DFT results

Crystal, Symmetry, Method, Calculated band gap [eV]
hexagonal RbBiHgF6 (rubidium bismuth mercury fluoride), P-6, r²SCAN, 3.5